Calculated properties

At the HSE level, InB2AsSb2 (P3m1) shows a formation energy per atom of 0.26 eV per atom.